{"formula": "TaNb2C3", "sg": "Immm", "xc": "PBEsol", "remark": "doubtful: it includes the strain energy of another functional's geometry", "formation energy [eV per atom]": -0.7}
{"formula": "NaLaZn2Cd2P4", "sg": "Pm", "xc": "PBEsol", "formation energy [eV per atom]": -0.5}
{"formula": "CuCrTe2", "sg": "P-4m2", "xc": "PET-OMat-S (machine-learned potential)", "remark": "doubtful: it includes the strain energy of another functional's geometry", "formation energy [eV per atom]": -0.1}
{"formula": "CrMoN2", "sg": "P3m1", "xc": "LDA", "remark": "doubtful: it includes the strain energy of another functional's geometry", "formation energy [eV per atom]": -0.8}
{"formula": "Cs2Au2I5Br", "sg": "Fmm2", "xc": "PBE", "formation energy [eV per atom]": -0.9}
{"formula": "ZrTiS2Se2", "sg": "P-3m1", "xc": "r2SCAN", "remark": "doubtful: it includes the strain energy of another functional's geometry", "formation energy [eV per atom]": -1.5}
{"formula": "AlGa3N2P2", "sg": "Pm", "xc": "SCAN", "remark": "doubtful: it includes the strain energy of another functional's geometry", "formation energy [eV per atom]": -0.5}
{"formula": "Al3Ga3As4Sb2", "sg": "Cm", "xc": "r2SCAN", "formation energy [eV per atom]": -0.4}
{"formula": "BaPbZr2O6", "sg": "Pmm2", "xc": "PBEsol", "remark": "doubtful: it includes the strain energy of another functional's geometry", "formation energy [eV per atom]": -2.9}
{"formula": "PdPt3Se4S4", "sg": "P-1", "xc": "PBEsol", "formation energy [eV per atom]": -0.3}
{"formula": "As2Se3", "sg": "P21/c", "case": "sheet, 1 layer", "xc": "PET-OMat-S+D3(BJ) (machine-learned potential)", "formation energy [eV per atom]": 0.0}
{"formula": "monoclinic Cr5Te8", "xc": "PBE", "remark": "doubtful: it includes the strain energy of another functional's geometry", "formation energy [eV per atom]": -0.2}
{"formula": "Li4C2P3N", "sg": "Amm2", "xc": "PBEsol", "formation energy [eV per atom]": -0.1}
{"formula": "Ga2Al3P2As3", "sg": "Imm2", "xc": "TPSS", "remark": "doubtful: it includes the strain energy of another functional's geometry", "formation energy [eV per atom]": -0.5}
{"formula": "CdHg4ZnSe3Te3", "sg": "Cm", "xc": "SevenNet-l3i5 (machine-learned potential)", "formation energy [eV per atom]": -0.3}
{"formula": "La2BiAlO6", "sg": "R-3", "xc": "PBE", "formation energy [eV per atom]": -2.7}
{"formula": "TiTaCN", "sg": "R3m", "xc": "PBE", "remark": "doubtful: it includes the strain energy of another functional's geometry", "formation energy [eV per atom]": -1.2}
{"formula": "MgCdSn2O6", "sg": "Pmc21", "xc": "PBE", "formation energy [eV per atom]": -1.7}
{"formula": "InAl3Ga2As6", "sg": "P3m1", "xc": "PET-MAD-S 1.6+D3(BJ) (machine-learned potential)", "formation energy [eV per atom]": -0.5}
{"formula": "PbSnO2", "sg": "I-4m2", "xc": "vdW-DF2", "remark": "doubtful: it includes the strain energy of another functional's geometry", "formation energy [eV per atom]": -1.3}
{"formula": "ZnInGaTe4", "sg": "I-4", "xc": "LDA", "formation energy [eV per atom]": -0.3}
{"formula": "LiYHfZr", "sg": "P3m1", "xc": "PET-OMat-S (machine-learned potential)", "formation energy [eV per atom]": 0.2}
{"formula": "NaLiGe2Si2N6", "sg": "Cm", "xc": "PBE", "formation energy [eV per atom]": -0.6}
{"formula": "PtFeCoNi5", "sg": "Immm", "xc": "PET-OMat-S (machine-learned potential)", "formation energy [eV per atom]": -0.1}